Simulation summary

Compound & Space group & System & Functional & Remark & Result \\
\hline
In4GeS3 & I4/mmm & holes & HSE06 with spin–orbit coupling & - & thermoelectric power (TEP) at 300 K with doping of 1e+18 per cubic centimetre -2 μV K⁻¹; thermoelectric power (TEP) at 300 K with doping of 1e+19 per cubic centimetre -2 μV K⁻¹; thermoelectric power (TEP) at 300 K with doping of 1e+20 per cubic centimetre -3 μV K⁻¹; thermoelectric power (TEP) at 300 K with doping of 1e+21 per cubic centimetre -4 μV K⁻¹ \\
Ta3AlC2 & P63/mmc & electrons & r2SCAN with spin–orbit coupling & The undoped crystal's own electrons and holes change the coefficient by 10 μV/K or more up to 10²⁰ per cm³ at 300 K, up to 10²¹ at 600 K and up to 10²¹ at 900 K, and the second set's often at heavier doping and lower temperature too. Those values hang on the overlap, and on giving electrons and holes the same relaxation time. r2SCAN can close a real gap. HSE06 gives these bands no gap & thermoelectric power (TEP) at 300 K with doping of 1e+18 per cubic centimetre -14 μV K⁻¹; thermoelectric power (TEP) at 300 K with doping of 1e+19 per cubic centimetre -15 μV K⁻¹; thermoelectric power (TEP) at 300 K with doping of 1e+20 per cubic centimetre -28 μV K⁻¹; thermoelectric power (TEP) at 300 K with doping of 1e+21 per cubic centimetre -41 μV K⁻¹ \\
Sr$_{3}$CaO$_{4}$ & Pm$\bar{3}$m, No. 221 & electrons & r2SCAN with spin–orbit coupling & - & thermoelectric power (TEP) at 300 K with doping of 1e+18 per cubic centimetre -525 μV K⁻¹; thermoelectric power (TEP) at 300 K with doping of 1e+19 per cubic centimetre -328 μV K⁻¹; thermoelectric power (TEP) at 300 K with doping of 1e+20 per cubic centimetre -147 μV K⁻¹; thermoelectric power (TEP) at 300 K with doping of 1e+21 per cubic centimetre -37 μV K⁻¹ \\
ZnSiSb2 & I-42d & electrons & HSE06 with spin–orbit coupling & - & thermoelectric power (TEP) at 300 K with doping of 1e+18 per cubic centimetre -511 μV K⁻¹; thermoelectric power (TEP) at 300 K with doping of 1e+19 per cubic centimetre -320 μV K⁻¹; thermoelectric power (TEP) at 300 K with doping of 1e+20 per cubic centimetre -153 μV K⁻¹; thermoelectric power (TEP) at 300 K with doping of 1e+21 per cubic centimetre -49 μV K⁻¹ \\
C$_{10}$H$_{8}$AgClN$_{2}$ & C2/c, No. 15 & electrons & HSE06 with spin–orbit coupling & The electrons are so heavy that they may hop rather than move in bands, which the calculation assumes & thermoelectric power (TEP) at 300 K with doping of 1e+18 per cubic centimetre -745 μV K⁻¹; thermoelectric power (TEP) at 300 K with doping of 1e+19 per cubic centimetre -547 μV K⁻¹; thermoelectric power (TEP) at 300 K with doping of 1e+20 per cubic centimetre -349 μV K⁻¹; thermoelectric power (TEP) at 300 K with doping of 1e+21 per cubic centimetre -154 μV K⁻¹ \\
BaCu$_{2}$Se$_{2}$ & I4/mmm, No. 139 & electrons & r2SCAN with spin–orbit coupling & The undoped crystal's own electrons and holes change the coefficient by 10 μV/K or more up to 10¹⁸ per cm³ at 600 K and up to 10¹⁹ at 900 K, and the second set's often at heavier doping and lower temperature too. Those values hang on the gap, and on giving electrons and holes the same relaxation time. r2SCAN usually makes a gap too narrow. HSE06 gives these bands a gap of 1.16 eV & thermoelectric power (TEP) at 300 K with doping of 1e+18 per cubic centimetre -419 μV K⁻¹; thermoelectric power (TEP) at 300 K with doping of 1e+19 per cubic centimetre -232 μV K⁻¹; thermoelectric power (TEP) at 300 K with doping of 1e+20 per cubic centimetre -90 μV K⁻¹; thermoelectric power (TEP) at 300 K with doping of 1e+21 per cubic centimetre -21 μV K⁻¹ \\
Ge$_{3}$N$_{4}$ & P31c, No. 159 & electrons & r2SCAN with spin–orbit coupling & - & thermoelectric power (TEP) at 300 K with doping of 1e+18 per cubic centimetre -322 μV K⁻¹; thermoelectric power (TEP) at 300 K with doping of 1e+19 per cubic centimetre -142 μV K⁻¹; thermoelectric power (TEP) at 300 K with doping of 1e+20 per cubic centimetre -38 μV K⁻¹ \\
Al2GeTe & I-42d & electrons & HSE06 with spin–orbit coupling & - & thermoelectric power (TEP) at 300 K with doping of 1e+18 per cubic centimetre -478 μV K⁻¹; thermoelectric power (TEP) at 300 K with doping of 1e+19 per cubic centimetre -283 μV K⁻¹; thermoelectric power (TEP) at 300 K with doping of 1e+20 per cubic centimetre -115 μV K⁻¹; thermoelectric power (TEP) at 300 K with doping of 1e+21 per cubic centimetre -33 μV K⁻¹ \\
BaCa2O3 & P-3m1 & electrons & HSE06 with spin–orbit coupling & - & thermoelectric power (TEP) at 300 K with doping of 1e+18 per cubic centimetre -540 μV K⁻¹; thermoelectric power (TEP) at 300 K with doping of 1e+19 per cubic centimetre -344 μV K⁻¹; thermoelectric power (TEP) at 300 K with doping of 1e+20 per cubic centimetre -161 μV K⁻¹; thermoelectric power (TEP) at 300 K with doping of 1e+21 per cubic centimetre -46 μV K⁻¹ \\
Ca$_{4}$Hf$_{4}$O$_{11}$ & Pm, No. 6 & holes & r2SCAN with spin–orbit coupling & The undoped crystal's own electrons and holes change the coefficient by 10 μV/K or more up to 10¹⁸ per cm³ at 900 K, and the second set's often at heavier doping and lower temperature too. Those values hang on the gap, and on giving electrons and holes the same relaxation time. r2SCAN usually makes a gap too narrow. HSE06 gives these bands a gap of 1.52 eV & thermoelectric power (TEP) at 300 K with doping of 1e+18 per cubic centimetre 443 μV K⁻¹; thermoelectric power (TEP) at 300 K with doping of 1e+19 per cubic centimetre 250 μV K⁻¹; thermoelectric power (TEP) at 300 K with doping of 1e+20 per cubic centimetre 95 μV K⁻¹; thermoelectric power (TEP) at 300 K with doping of 1e+21 per cubic centimetre 37 μV K⁻¹ \\
half-Heusler ScAuSn & F$\bar{4}$3m, No. 216 & electrons & r2SCAN with spin–orbit coupling & The undoped crystal's own electrons and holes change the coefficient by 10 μV/K or more up to 10¹⁹ per cm³ at 300 K, up to 10²⁰ at 600 K and up to 10²⁰ at 900 K, and the second set's often at heavier doping and lower temperature too. Those values hang on the gap, and on giving electrons and holes the same relaxation time. r2SCAN usually makes a gap too narrow. HSE06 gives these bands a gap of 0.17 eV & thermoelectric power (TEP) at 300 K with doping of 1e+18 per cubic centimetre -47 μV K⁻¹; thermoelectric power (TEP) at 300 K with doping of 1e+19 per cubic centimetre -206 μV K⁻¹; thermoelectric power (TEP) at 300 K with doping of 1e+20 per cubic centimetre -167 μV K⁻¹; thermoelectric power (TEP) at 300 K with doping of 1e+21 per cubic centimetre -45 μV K⁻¹ \\
Sr2NdTaO6 & P21/c & holes & HSE & The holes are so heavy that they may hop rather than move in bands, which the calculation assumes & thermoelectric power (TEP) at 300 K with doping of 1e+18 per cubic centimetre 786 μV K⁻¹; thermoelectric power (TEP) at 300 K with doping of 1e+19 per cubic centimetre 587 μV K⁻¹; thermoelectric power (TEP) at 300 K with doping of 1e+20 per cubic centimetre 389 μV K⁻¹; thermoelectric power (TEP) at 300 K with doping of 1e+21 per cubic centimetre 195 μV K⁻¹ \\
pyrite-type GeN$_{2}$ & Pa$\bar{3}$, No. 205 & electrons & r2SCAN with spin–orbit coupling & - & thermoelectric power (TEP) at 300 K with doping of 1e+18 per cubic centimetre -594 μV K⁻¹; thermoelectric power (TEP) at 300 K with doping of 1e+19 per cubic centimetre -396 μV K⁻¹; thermoelectric power (TEP) at 300 K with doping of 1e+20 per cubic centimetre -207 μV K⁻¹; thermoelectric power (TEP) at 300 K with doping of 1e+21 per cubic centimetre -67 μV K⁻¹ \\
La$_{2}$AlN$_{3}$ & C2/c, No. 15 & electrons & r2SCAN with spin–orbit coupling & - & thermoelectric power (TEP) at 300 K with doping of 1e+18 per cubic centimetre -570 μV K⁻¹; thermoelectric power (TEP) at 300 K with doping of 1e+19 per cubic centimetre -373 μV K⁻¹; thermoelectric power (TEP) at 300 K with doping of 1e+20 per cubic centimetre -186 μV K⁻¹; thermoelectric power (TEP) at 300 K with doping of 1e+21 per cubic centimetre -58 μV K⁻¹ \\
CaAuAs & P6$_{3}$/mmc, No. 194 & holes & r2SCAN with spin–orbit coupling & The undoped crystal's own electrons and holes change the coefficient by 10 μV/K or more up to 10²⁰ per cm³ at 300 K, up to 10²⁰ at 600 K and up to 10²⁰ at 900 K, and the second set's often at heavier doping and lower temperature too. Those values hang on the overlap, and on giving electrons and holes the same relaxation time. r2SCAN can close a real gap & thermoelectric power (TEP) at 300 K with doping of 1e+18 per cubic centimetre 30 μV K⁻¹; thermoelectric power (TEP) at 300 K with doping of 1e+19 per cubic centimetre 30 μV K⁻¹; thermoelectric power (TEP) at 300 K with doping of 1e+20 per cubic centimetre 21 μV K⁻¹; thermoelectric power (TEP) at 300 K with doping of 1e+21 per cubic centimetre 14 μV K⁻¹ \\
β-TeO2 & Pbca & electrons & HSE06 with spin–orbit coupling & - & thermoelectric power (TEP) at 300 K with doping of 1e+18 per cubic centimetre -421 μV K⁻¹; thermoelectric power (TEP) at 300 K with doping of 1e+19 per cubic centimetre -228 μV K⁻¹; thermoelectric power (TEP) at 300 K with doping of 1e+20 per cubic centimetre -76 μV K⁻¹ \\